Calculated properties

LaPt8Sr3 [Cm], neutral La_Sr (next to 1 La, 12 Pt and 3 Sr), 36-atom simulation cell by r²SCAN => electronic DOS in a window of about ±0.4 eV centered on the Fermi energy 0.569 states/eV per atom
MoN8Ta2W5 [P1], Cl_N (site 8 of 8), 1 in every 16 substituted by HSEsol (remark: doubtful: the cells may differ in a second way, such as a distortion that only some of them made, so their differences needn't come from the stated change) => electronic DOS in a window of about ±0.4 eV centered on the Fermi energy 0.261 states/eV per atom
nickel monosilicide (NiSi) [Pmmn], Au_Si, 1 in every 16 substituted by OFR2 => electronic DOS in a window of about ±0.4 eV centered on the Fermi energy 0.228 states/eV per atom
LaRh4Si4Sm [Cmmm] by PBEsol => electronic DOS in a window of about ±0.4 eV centered on the Fermi energy 1.155 states/eV per atom, spin polarization near EF 60.82 %
ordered Sc3Ga0.25Al0.75 [P4/mmm], Mn_Sc (site 3 of 5), 1 in every 24 substituted by MS-PBEl => electronic DOS in a window of about ±0.4 eV centered on the Fermi energy 0.916 states/eV per atom, spin polarization near EF 42.60 %, total magnetization of the cell 7.838 Bohr magnetons, largest single-site spin moment (m_max) 3.473 Bohr magnetons
Ca4LaSTe7Y3 [P1], two solute atoms near each other by rev-vdW-DF2 => electronic DOS in a window of about ±0.4 eV centered on the Fermi energy 0.409 states/eV per atom
In3IrRhTi3 [P3], Co_Rh, 1 in every 6 substituted by HSE06 => electronic DOS in a window of about ±0.4 eV centered on the Fermi energy 0.298 states/eV per atom
Mn2RhGa [F-43m], neutral Ga-on-Mn antisite (next to 4 Mn and 4 Rh), 32-atom cell by r²SCAN (remark: not the ground state) => electronic DOS in a window of about ±0.4 eV centered on the Fermi energy 0.446 states/eV per atom, spin polarization near EF -13.58 %, total magnetization of the cell 59.91 Bohr magnetons, largest single-site spin moment (m_max) 3.839 Bohr magnetons
PtRh2Ru7 [P-6m2], Ag_Ru (site 3 of 4), dopant: Ag, 14.3% by PBEsol => electronic DOS in a window of about ±0.4 eV centered on the Fermi energy 1.007 states/eV per atom
CFe3Sn [Pm-3m], As_Sn, 1 in every 8 substituted by HISS => electronic DOS in a window of about ±0.4 eV centered on the Fermi energy 0.178 states/eV per atom
Ag4Ba2Ge3Sn [P-4m2] by PBEsol => electronic DOS in a window of about ±0.4 eV centered on the Fermi energy 0.474 states/eV per atom
C4HfTa3 [I4/mmm] by BEEF-vdW => electronic DOS in a window of about ±0.4 eV centered on the Fermi energy 0.290 states/eV per atom
CuAl2-type Ta2Ni [I4/mcm], Ge substituting for Ni, 25% Ge by PBEsol => electronic DOS in a window of about ±0.4 eV centered on the Fermi energy 0.810 states/eV per atom
CaMg2Rh [Pnma], neutral V_Ca, 32-atom simulation cell by r²SCAN => electronic DOS in a window of about ±0.4 eV centered on the Fermi energy 0.439 states/eV per atom
FeOsRu2Ta12 [Cm] by optPBE-vdW => electronic DOS in a window of about ±0.4 eV centered on the Fermi energy 0.679 states/eV per atom, formation energy referenced to the C2/m phases of Ta6FeRu and Ta6OsRu 0.581 meV/atom
Fe2O9Sr3Ti [P-3m1] by r²SCAN => electronic DOS in a window of about ±0.4 eV centered on the Fermi energy 0.089 states/eV per atom, largest single-site spin moment (m_max) 3.341 Bohr magnetons